Simulation summary

compound  symmetry  functional  harmonic mean of the directional hole effective masses [m_e]
ScAlO3  R3m  GGA-PBEsol  0.865